First-principles data

vdW-DF2 predicts that the (100) surface of BaCu2P2 in I4/mmm (7.9 Å film) has a work function of 4.0 eV.
r2SCAN+SOC predicts that a BaSr4Ca(101) slab in No. 123 (13.3 Å thick film) has a work function of 2.5 eV.
LDA gives a Sc2Ag2C(10-11) slab in No. 166 (11.2 Å thick film) (remark: doubtful: the cells may differ in a second way, such as a distortion that only some of them made, so their differences needn't come from the stated change) a work function of 3.2 eV.
r2SCAN+SOC predicts that the (100) surface of CaZrIr2Al in I-4m2 (4.2 Å film) has a work function of 3.4 eV.
GGA-PBEsol predicts that a nanosheet of HfZrTaS6 has a work function of 5.3 eV.
r²SCAN predicts that a MgNi2P2(100) slab in No. 139 (9.6 Å thick film) has a work function of 4.5 eV.
HSE predicts that the (001) surface of TiTaSn in I4/mmm (7.3 Å film) has a work function of 4.2 eV.
r²SCAN predicts that an Y2RuNi(110) slab in No. 225 (9.5 Å thick film) has a work function of 3.5 eV.
r²SCAN predicts that the (110) facet of MoAs2 (molybdenum diarsenide) in No. 12 (6.1 Å thick film) has a work function of 4.8 eV.
r2SCAN+SOC gives the (110) surface of Y2IrIn in P4/mmm (7.3 Å film) a work function of 3.6 eV.
HSEsol predicts that the (100) surface of CaIrCoSi2 in I-4m2 (5.9 Å film) has a work function of 4.3 eV.
HSE predicts that W_Mo (next to 6 Se) in a sheet of NbMo2Se4Te2 (1 out of 6) (remark: doubtful: the cells may differ in a second way, such as a distortion that only some of them made, so their differences needn't come from the stated change) has a work function of 5.5 eV.
optB88-vdW gives a FeCo4(0001) slab in No. 166 (4.0 Å thick film) a work function of 4.4 eV.
r²SCAN predicts that a Cu3Au-type MnPt3(311) slab (3.5 Å thick film) has a work function of 4.9 eV.
GGA-PBEsol gives an ordered Sn0.5Ge1.5C(11-20) slab in No. 156 (5.4 Å thick film) a work function of 4.6 eV.
r²SCAN gives a film with its surfaces parallel to the (110) planes of Sr3Zn2Sn4 (~9 Å thick, indexed on the ordered crystal's axes, outermost Sn replaced by Pb) a work function of 3.2 eV.
HSE gives an Y6GaAs2(10-10) slab in No. 189 (6.8 Å thick film) a work function of 2.8 eV.
r²SCAN gives a SrLaAu3(001) slab in No. 63 (9.1 Å thick film) a work function of 3.1 eV.
GGA-PBEsol predicts that the (100) surface of Nb3Ge2 in P4/mbm (6.8 Å film) has a work function of 4.3 eV.
HSE gives a film with its surfaces parallel to the (10-10) planes of Ag2CrO2 (thickness t ≈ 10 Å) a work function of 4.6 eV.
r2SCAN+SOC predicts that Se substituting for S (next to 2 Nb and 1 W) in a sheet of NbWS2Te2 (1 in 12) (remark: doubtful: the cells may differ in a second way, such as a distortion that only some of them made, so their differences needn't come from the stated change) has a work function of 5.0 eV.
HSE predicts that the (110) facet of ScTe (scandium monotelluride) in No. 129 (8.4 Å thick film) (remark: doubtful) has a work function of 3.2 eV.
GGA-PBEsol gives a NbMoN(100) slab in No. 129 (7.7 Å thick film) a work function of 3.9 eV.
LDA gives a nanosheet of TaNi2Te2 in No. 62 (2L) a work function of 4.5 eV.